DFT results

| Formula | Symmetry | System | Theory | Surface energy [J/m²] |
|---|---|---|---|---|
| orthorhombic As1 Nb1 P1 Ta1 | Imm2, #44 | (1 0 0)-oriented surface, 5.1 Å film | PET-MAD-S 1.6 (machine-learned potential) | 2.6 |